Computed values

A vacant gallium site paired with gallium-site boron (Va(Ga)–B(Ga)) in ZB gallium(III) arsenide (charge q = -1, electron spin 1, symmetry ≈ Cs) was studied in HSE06, where its total net spin on arsenic atoms equals 1.73 electrons, its total net spin on boron atoms equals 0.01 electrons and its total net spin on gallium atoms equals 0.26 electrons. polar Pca2₁ HfO2 with cation-site fractions of 6.25% Al and 3.12% W (fully relaxed, one Hf29Al2WO64 SQS, uniform shift-across (SA) switching path through Pbcm, O passing through the cation planes) was studied in PBEsol (remark: not checked against measurements), where its switching barrier Eb equals 164.1 meV per formula unit, its reaction energy of polarization switching, E_final − E_initial, without dopant rearrangement equals 10.3 meV per formula unit and its Psp (half the switching charge along c) equals 74.2 μC/cm2. A Ga atom (bonded to 4 O; 3.44 Å from the defect) at an O vacancy holding one H (charge +1; as H on metal; the missing O was bonded to 1 In and 2 Ga; nearest metals Ga at 1.9 Å, Ga at 1.9 Å, In at 2.4 Å, In at 3.4 Å and Ga at 3.5 Å) in a-InGaO (In:Ga = 1:1) was studied in HSE06 on r2SCAN geometries (remark: such values missed their lab check; a learned potential made the glass), where its gallium-71 quadrupolar coupling C_Q equals 17.6 MHz. Within RPBE on rescaled r2SCAN geometries, B at a vacancy trap on the Al sublattice of AlSc in Pm-3m (remark: not checked against measurements) is found to have a log₁₀ cv for 50% B trapping at 100 °C (cv in vacancies per host atom) of -7.3, a log₁₀ cv for 50% B trapping at 400 °C (cv in vacancies per host atom) of -4.4 and a log₁₀ cv for 50% B trapping at 800 °C (cv in vacancies per host atom) of -3.1. Within PBE0-D3(BJ)/SMD//B3LYP-D4, the aqueous cleavage of the Si-Si bond of SiH(SiH3)F-SiH3 (a cluster model of silicon) by OH⁻ (3 further explicit waters, etchant at 1 mol/L, associative path) (remark: this method missed its lab check) is found to have a Gibbs energy change at 25 °C on going from the separated reactants to transition state 1 (Si-O formation accompanied by 2 H transfers) of 32.2 kJ/mol. Within HISS, (V_N + F) near the interface of GaN(0001) with overlying Al2SiO5 (1.5 Å inside GaN from interface 1, Al2SiO5/GaN on the (0001) Ga face) (remark: one site in one model; a metastable level in HSE06; the same calculation in HSE06 missed its lab check) is found to have a +2/+1 CTL relative to the GaN VBM of 3.28 eV. Ti_i in amorphous La2O3 (in charge state +4, EF = (E_VBM + E_CBM)/2, averaged over the most favourable site per cell) was studied in r2SCAN+rVV10 on r2SCAN geometries (remark: not checked against measurements; a learned potential made the glass; the glass settled further in some cells), where its solution energy relative to bulk Ti equals -5.83 eV and its solution energy referenced to the isolated Ti atom equals -10.70 eV. Ge on Ga's site with added H near the interface of Al2O3 on cation-terminated In0.5Ga0.5As(001) (depth 3.6 Å in In0.5Ga0.5As from interface 1, upper cation-terminated In0.5Ga0.5As(001)/Al2O3 interface) was studied in r2SCAN (remark: one site in one model; one charge is only metastable; the same calculation in HSE06 missed its lab check), where its +1/0 CTL relative to the In0.5Ga0.5As VBM equals -0.02 eV. Within HSE06 ΔSCF, an O atom (bonded to 2 Si at 1.61 to 1.65 Å with an angle of 153°; 3.2 Å from the defect's centre; 0.4 Å into the amorphous SiO2 from the interface) at interstitial O (charge 0; 0.3 Å into the Si from the interface) in a stack of SiO2 on Si(110) (remark: atoms' shifts narrowly missed their lab check; one small model of the interface) is found to have an O 1s core-level shift relative to the same atom in the defect-free structure of -0.02 eV. Within rev-vdW-DF2, the reaction Ni(CH2CHCH2)(Cp)* → Ni(CH2CHCH)(Cp)* + H* on Ni-terminated δ-Ni2Si(100) (axes b < a < c) precovered with 22.9 Ni per nm² (1.05 nm² cell) (remark: this method missed its lab check on clean surfaces' barriers; the barrier may be too high, as the path starts above the reactants' lowest state; the program warned about an electronic state) is found to have a transition-state energy referenced to the vapour-phase reactant of -3.56 eV. Within r2SCAN with semicore states, an In atom (bonded to 5 O at 2.07 to 2.19 Å) in a-In–Ga–Zn–O with cation ratio In:Ga:Zn = 1:1:2 (non-defective cell, melt-quench realization 8) (remark: such values missed their lab check, which had only other elements; a learned potential made the glass) is found to have a C_Q(¹¹⁵In) of -200 MHz. one S atom on free-standing graphene with a single C vacancy whose 3 rim atoms are replaced by N was studied in r2SCAN+rVV10 (remark: barely checked against measurements), where its Eb (most stable site, vs. free atom, positive when bound) equals 2.14 eV and its ΔE vs a pristine-sheet adatom (deepest site) equals -1.57 eV. Hafnium-site zirconium paired with oxygen-site carbon (Zr(Hf)–C(O)) in hafnium dioxide (HfO2) in Pca2_1 (charge -1, spin 1/2, on the O site with 4 Hf at a mean 2.18 Å, about C1 symmetry, nucleus: O with 3 Hf at 2.14 to 2.22 Å and 1 Zr at 2.27 Å, 2.53 Å from the atom with the most spin) was studied in HSE06 (remark: this charge is never the stable one; the electron may be partly the host's own), where its Fermi contact hyperfine coupling a_iso of ¹⁷O equals -25.1 MHz, its uniaxial hyperfine constant b of the oxygen-17 nucleus (A∥ = a + 2b) equals -8.87 MHz, its ¹⁷O CQ equals 1.07 MHz, its electric field gradient asymmetry parameter equals 0.82, its local spin population from Voronoi analysis equals 0.058 electrons and its s contribution to the site's PAW-sphere spin magnetisation equals 0.003 electrons. Within transition-state theory on RPBE with r2SCAN+rVV10's prefactor, an isolated W adatom on Zn(0001) (remark: the same calculation in r2SCAN+rVV10 missed its lab check on barriers) is found to have a Γ_hop per path in the easiest direction at 25 °C of 2.5e-05 s⁻¹, a Γ_hop per path in the easiest direction at 100 °C of 0.075 s⁻¹, a Γ_hop per path in the easiest direction at 250 °C of 700 s⁻¹ and a Γ_hop per path in the easiest direction at 400 °C of 110000 s⁻¹. Within r2SCAN, Ta substituting for Co at the coincidence interface of Si-terminated CoSi2(111) with Ta-terminated WC-type TaN(0001) (solute coverage 1 atom per 0.86 nm², 7:12 coincidence cell, 10.9° rotation, TaN strained -2.2% and -2.2%) (remark: not checked against measurements; an idealized interface, with no sites tried inside the TaN) is found to have a segregation energy from its most stable form, off the lattice sites beside an empty Co site, in bulk CoSi2 (negative if bound) (most stable site) of -1.54 eV. the gas-phase ion-pair formation e⁻ + AlCl3(NMe3) → AlCl3⁻ + NMe3⁺ + e⁻ was studied in CCSD(T)//ωB97X-D3(BJ) (remark: not checked against measurements), where its Eth (thermochemical, 0 K) equals 8.41 eV. Ta(CH3O)2(NH2)* → Ta(CH3O)(NH2)* + CH3O* on the N-terminated ε-TaN(10-11) surface was studied in harmonic transition-state theory on r2SCAN+rVV10//rev-vdW-DF2 (remark: the same calculation in rev-vdW-DF2 missed its lab check on barriers), where its log10 k_fwd (s⁻¹) at 200 °C equals 8.0, its log10 k_fwd (s⁻¹) at 300 °C equals 9.0, its log10 k_fwd (s⁻¹) at 400 °C equals 9.7 and its 300 °C reverse rate constant per site at unit coverages, log10(k/s⁻¹) equals 5.0. the reaction SiH2I2* → SiH2I* + I* on Si-terminated tetragonal MoSi2(112) precovered with 5.6 I per nm² (1.24 nm² cell) was studied in r2SCAN+rVV10//rev-vdW-DF2 (remark: the same calculation in rev-vdW-DF2 missed its lab check on clean surfaces' barriers; the surface itself rearranges; the layer rearranges into a higher form than its reference, and a lower one may exist; an adsorbed state may be short-lived; the barrier may be far too high, as the path may not begin at the reactant's lowest pose; the search may have missed a lower arrangement of the layer), where its Ea,rev (from separately adsorbed products) equals 1.03 eV. Within r2SCAN on HSE06 geometries, hafnium-site scandium (Sc(Hf)) in hafnium zirconate (HfZrO4) in Pc (polar orthorhombic phase, Hf and Zr in alternate (001) planes, charge +1, spin 1, about C1 symmetry, nucleus: O with 2 Hf at 2.02 to 2.23 Å and 1 Zr at 2.17 Å, 2.56 Å from the atom with the most spin) (remark: a lower, rearranged state exists; in a test radical the isotropic part was over 25% off the all-electron value) is found to have a Fermi contact hyperfine coupling a_iso of ¹⁷O of -10.3 MHz and a uniaxial hyperfine constant b of the oxygen-17 nucleus (A∥ = a + 2b) of -9.67 MHz. Within r2SCAN, platinum cobaltate (PtCoO2) in R-3m (delafossite-type, uniaxial tensile stress along [10-10], remaining stresses zero) is found to have a small-strain Young's modulus of 303 GPa. Within r2SCAN+rVV10 with HSE06 band edges, Se on S's site in 1T-HfS2 in P-3m1 (with the pure elements as reservoirs) (remark: not checked against measurements) is found to have a defect formation energy at mid-gap of 0.41 eV and an energetically most favorable charge state, Fermi level halfway between VBM and CBM of 0.00 e. the gas-phase reaction MoF6 + Si(NH2)4 → Mo(NHSi(NH2)3)F5 + HF (second reactant: a molecular model of an amino group; surface modeled: silicon nitride) was studied in PW6B95-D3(BJ)//ωB97X-D3(BJ) (remark: not checked against measurements; the new group bends back onto the metal, which a surface may not allow), where its ΔH_rxn at 298 K equals -12.0 kJ/mol. an extra Li atom in amorphous HfO2 (charge +1, mean over cells) was studied in r2SCAN+rVV10 on r2SCAN geometries (remark: not checked against measurements; a learned potential made the glass; a lower path may be missing), where its Em for migration 10 Å away from the lowest-energy site equals 1.98 eV. Within PBEsol on rescaled r2SCAN geometries, P at a vacancy trap on the Ru sublattice of Al3Ru2 in I4/mmm (4 Ru and 5 Al around P, one Al hop giving V_Al + Al_Ru, vacancy E_f included, relative to P in P2(g) and removed Ru in its elemental phase) (remark: not checked against measurements) is found to have an E_sol (no ZPE) of -0.72 eV and a ZPE-corrected solution energy (ZPE from r2SCAN) of -0.69 eV. Within r2SCAN, a zinc-on-gallium antisite paired with oxygen-site nitrogen (Zn(Ga)–N(O)) in indium gallium zinc oxide (InGaZnO4) in P2/m (with an ordered cation distribution, O site with local environment 2 Ga + 2 Zn, mean neighbour distance 1.99 Å, net spin moment 2 μB when the charge is 0 and 1 μB when it is -1, in a metastable geometry when it is -1) (remark: one charge is never the lowest (negative U); the pair isn't bound at some charges; this method missed its lab check) is found to have a (0/-1) acceptor level above the valence band of 0.63 eV and a (0/-1) acceptor level below the conduction band of 1.16 eV. Within r2SCAN+rVV10 on rev-vdW-DF2 geometries, an ordered monolayer of the carboxylic acid C12H22O2 (R-COOH → RCOO* + H*, R = undec-10-enyl, H* on a surface anion) on uncoated rutile-phase TiO2(110) (packing density 5.23 molecules/nm², 2 per supercell) (remark: this kind of calculation missed its lab check; sensitive to the slab's thickness; such changes were mostly too negative; not every molecule is bonded to the surface; protons moved, so the layer isn't quite the equation's product) is found to have a WF shift vs. uncoated substrate (flat-band vacuum-level step) of -1.57 eV. the splitting of the SiH-Si bond by NH2O⁻ at a (111)-type corner atom of a water-solvated ten-atom silicon cage with dangling bonds saturated by hydrogen (3 additional explicit water molecules, 1 M etchant, associative mechanism) was studied in LC-ωPBE-D3(BJ)/SMD//B3LYP-D4 (remark: this method missed its lab check), where its complexation free energy at 25 °C (reactant complex minus separated reactants) equals 22.7 kJ/mol, its ΔG of TS1 for Si-O bond formation at 25 °C with respect to the separate reactants equals 37.0 kJ/mol, its relative Gibbs energy of intermediate 1 (adduct, 25 °C, separated reactants = 0) equals 20.9 kJ/mol, its free energy of intermediate 2, with the bond cleaved and a new group on the centre, relative to the isolated reactants at 25 °C equals 68.5 kJ/mol, its ΔG(TS3, H transfer) vs. separated reactants at 25 °C equals 89.1 kJ/mol and its product-complex free energy at 25 °C, referenced to the free reactants equals -11.2 kJ/mol. Within r2SCAN+rVV10, the reaction W-O + H2O → W-OH + H-O of one molecule with one W-O bond in amorphous phase of WO3 (for one 1.84 Å W–O bond selected for low product energy, attacked W coordinated by 4 O, leaving O by 2 W, W–O–W angle 122°) (remark: not checked against measurements; a learned potential made the glass; other bonds change too; its cells are open ones, with large voids; the search is unsure in glasses with a metal) is found to have an E(pre-reaction complex) − E(empty glass) − E(free molecule) of -0.59 eV. Within r2SCAN molecular dynamics, the recoil ejection of SiF2(OH) from the surface of SiO2 (α-cristobalite) (101) having 4.9 F per nm², with HF added at 3.7 per nm² (T = 0 K, supercell area 1.63 nm², one trajectory following a 13.49 eV outward normal recoil of the whole SiF2(OH) species, with its Si atom 1.03 Å deeper than the topmost atom and 1 Si–O bond to the surface) is found to have a net rise of the SiF2(OH) over the first 10.3 fs of 0.560 Å, a net rise of the SiF2(OH) over the first 20.8 fs of 1.06 Å, a net rise of the SiF2(OH) over the first 32.06 fs of 1.53 Å, a net rise of the SiF2(OH) over the first 46.43 fs of 2.02 Å, a net rise of the SiF2(OH) over the first 65.93 fs of 2.52 Å and a net rise of the SiF2(OH) over the first 91.43 fs of 3.00 Å. Within RPBE on r2SCAN geometries, tantalum-site yttrium (Y(Ta)) in tantalum monocarbide (TaC) in Fm-3m (chemical-potential range limited by precipitation of the pure elements or by vacancies forming spontaneously, without other compounds as competing phases) (remark: not checked against measurements) is found to have an Y impurity formation energy in the Ta-rich limit, referenced to bulk Y of -0.27 eV and an Y impurity formation energy in the C-rich limit, referenced to bulk Y of -0.69 eV. CH3N(CH2)CH3 on the Al-terminated (110) surface of D0₂₃ ZrAl3 was studied in rev-vdW-DF2, where its closest C(ads)–Al(surf) contact equals 2.05 Å, its closest N(ads)–Al(surf) contact equals 2.06 Å and its largest C-N bond length inside the adsorbate equals 1.51 Å. Within r2SCAN, TaSi2 in P6222 (C40 structure, in tension along [0001], other stresses relaxed) (remark: past the first instability in r2SCAN) is found to have a transverse strain ε⊥ orthogonal to [2-1-10] and the load under an applied tensile strain of 17.5% of -2.6 %, a transverse strain ε⊥ orthogonal to [2-1-10] and the load under an applied tensile strain of 20% of -2.9 %, a transverse strain ε⊥ orthogonal to [2-1-10] and the load under an applied tensile strain of 22.5% of -3.3 % and a transverse strain ε⊥ orthogonal to [2-1-10] and the load under an applied tensile strain of 25% of -3.5 %.